Simulation summary

Within PBEsol + transition-state theory with r²SCAN vibrations, CoSi2 (Fm-3m) (0.2 at.% excess Si) (remark: the same calculation in r2SCAN missed its lab check on diffusion in compounds; a lower path may exist) is found to have a local Arrhenius slope at 300 °C, as an activation energy, of the net-transport (not tracer) diffusivity of Co of 2.55 eV.